crystal, space group, case, method, remark, result
hydroxyl-terminated α-Al2O3(0001) at a bridging OH coverage of 15.3 nm⁻², -, "C atom (in C4H13N2Si; bonded to 3 H and N; one of 4 alike) of the adsorbed product of the step O-H* + SiH(NMe2)3 → O-SiH(NMe2)2* + HNMe2, coverage 0.73 per nm²", r²SCAN ΔSCF on r²SCAN+rVV10 geometries, not checked against measurements; the product may have lower forms, chemical shift ΔEb of the C 1s core level relative to C with 3 H and one N as bonded neighbours in an isolated HSi(NMe2)3 molecule -0.80 eV; initial-state C 1s binding-energy shift vs. C bound to 3 H and N in gas-phase tris(dimethylamino)silane (TDMAS) -0.04 eV; final-state (screening) part of the C 1s shift (relative to C bonded to 3 H and N in gaseous SiH(NMe2)3) -0.76 eV
ZnInGaO4, R3m, "W on Zn's site, ordered model, charge +4, no free-carrier scattering, 1e20 defects/cm³, averaged over directions", r²SCAN + T-matrix and Boltzmann transport, "this method missed its lab check on dopants that give free carriers; the defect's scattering is probably a little low; the real, disordered material conducts heat much less well", phonon thermal conductivity at room temperature with defect-induced force-constant changes but no mass difference 16.6 W m⁻¹ K⁻¹
"cyclo[C(CH2CH3)(SiCl3)CHCHCHCH](ads) on NiSi2(111), Si-terminated", -, -, detailed balance with unit sticking on rev-vdW-DF2, this method missed its lab check on binding energies, log10 of the desorption rate constant in s⁻¹ at 200 °C 9.7; log10 of the desorption rate constant in s⁻¹ at 300 °C 11.3; log10 of the desorption rate constant in s⁻¹ at 400 °C 12.4
clean RuAl(110) surface, -, "N atom (bonded to 2 Ru and Al of the surface) of reacted NO (split into N (on Al and Ru) and O (on Al and Ru)), coverage 1.00 per nm²", r²SCAN ΔSCF on r²SCAN+rVV10 geometries, "its lab check passed, but had no case like this; other products may be lower", nitrogen 1s electron binding energy below the Fermi level after calibration against a single experimental peak 396.87 eV
gaseous Rh(C5Me5)(cod), -, "name: (1,5-cyclooctadiene)(pentamethylcyclopentadienyl)rhodium", binary-encounter-Bethe (BEB) theory on Hartree-Fock orbitals with an ωB97M-V threshold, not checked against measurements; Hartree-Fock's electronic state may differ from DFT's, total cross section for ionization by electron impact at 50 eV 45.8 Å²; total cross section for ionization by electron impact at 70 eV 48.6 Å²; total cross section for ionization by electron impact at 100 eV 47.5 Å²; total cross section for ionization by electron impact at 200 eV 37.8 Å²; total cross section for ionization by electron impact at 500 eV 22.2 Å²; total cross section for ionization by electron impact at 1000 eV 13.5 Å²
clean Cu(111), -, "reaction C4H10O3P* → C4H9* + HO3P* at a full inhibitor layer of butylphosphonic acid (bound by BuPO3H2 → PC4H10O3* + ½ H2; 5.4 per nm²), 1.48 nm² cell", rev-vdW-DF2//r²SCAN+rVV10, r2SCAN+rVV10 missed its lab check on layers' densities and losses; a higher saddle may lie on the way; a surface atom is also pulled from its site; other bonds change too, energy barrier to reaction 2.76 eV
unimolecular decomposition of MoH5(g) to MoH4(g) and H(g), -, -, B2GP-PLYP-D3(BJ)//ωB97X-D3(BJ), not checked against measurements, dissociation energy at 0 K 2.07 eV
individual Ru adatom on Rh(111) at +1.5% (tensile) in-plane biaxial strain, -, -, RPBE, the same calculation in r2SCAN+rVV10 missed its lab check on metal adatoms; functionals disagree on its spin, energy change on adsorbing an isolated atom on the surface (negative if bound) -4.074 eV